First-principles data

With DFT (r2SCAN), we obtain for antifluorite dipotassium oxide a compression modulus of 32 GPa. Calculations on La$_{2}$O$_{2}$Te (lanthanum oxytelluride) (I4/mmm) with DFT (r2SCAN) yield a compression modulus of 72 GPa. With DFT (r2SCAN), we obtain for Sc2CF2 (P-3m1) a compression modulus of 70 GPa. Calculations on full-Heusler Ru$_{2}$TiSi with DFT (r2SCAN) yield a compression modulus of 266 GPa. With DFT (r2SCAN), we obtain for Sr$_{3}$Sn$_{2}$O$_{7}$ (I4/mmm) a compression modulus of 140 GPa. Calculations on YTaON$_{2}$ (Cc) with DFT (r2SCAN) yield a compression modulus of 180 GPa. With DFT (r2SCAN), we obtain for Sc$_{2}$O$_{2}$S (scandium oxysulfide) (P6$_{3}$/mmc) a compression modulus of 151 GPa. With DFT (r2SCAN), we obtain for RhOF (P2$_{1}$3) a compression modulus of 213 GPa. Calculations on Li$_{2}$BaO$_{2}$ (Pnma) with DFT (r2SCAN) yield a compression modulus of 75 GPa. Calculations on K$_{2}$BeO$_{2}$ (P2$_{1}$/c) with DFT (r2SCAN) yield a compression modulus of 43 GPa. With DFT (r2SCAN), we obtain for LuSc$_{4}$N$_{5}$ (R-3m) a compression modulus of 207 GPa. With DFT (r2SCAN), we obtain for ReSiB2P3 (P63mc) a compression modulus of 166 GPa. Calculations on CoAl3O6 (R3) with DFT (r2SCAN) yield a compression modulus of 259 GPa. Calculations on GaAcO$_{3}$ (Pm-3m) with DFT (r2SCAN) yield a compression modulus of 191 GPa. With DFT (r2SCAN), we obtain for OsPS (P21/c) a compression modulus of 206 GPa. Calculations on ThPSe (P4/nmm) with r²SCAN+rVV10 yield a compression modulus of 98 GPa. With DFT (r2SCAN), we obtain for Pd$_{2}$CuAg$_{5}$ (I4mm) a compression modulus of 127 GPa. Calculations on CoAcO3 (Pm-3m) with DFT (r2SCAN) yield a compression modulus of 171 GPa.